dehydrated amorphous SiO₂ with strained, exposed Si sites and 1.4 free OH/nm², surface O atom (bonded to 2 Si, and to Hf of the adsorbate; 0.5 Å below the adsorbate-free surface's top heavy atom) beside intact adsorbed Hf(NEtMe)4, coverage 0.69 per nm² by PBEsol ΔSCF on r2SCAN+rVV10 geometries (remark: its lab check passed, but had no case like this; one small patch, and a learned potential made the glass; the surface is metastable, as it has a lower form; at best metastable, as a reacted form is lower) => E_B(O 1s) (adsorbate-free surface E_vac = 0, calibrated to one experimental line) 537.35 eV, E_B(O 1s) − E_B(substrate O 1s) -0.82 eV
amorphous Al2O3 with 7.2 OH per nm², surface O atom (bonded to H and 2 Al; donating an H bond to O; 2.5 Å below the adsorbate-free surface's top heavy atom) beside intact adsorbed BF3, coverage 0.90 per nm² by PBEsol ΔSCF on r2SCAN+rVV10 geometries (remark: its lab check passed, but had no case like this; one small patch, and a learned potential made the glass; the surface is metastable, as it has a lower form; a bond of the surface opens) => E_B(O 1s) (adsorbate-free surface E_vac = 0, calibrated to one experimental line) 538.05 eV, E_B(O 1s) − E_B(substrate O 1s) 2.01 eV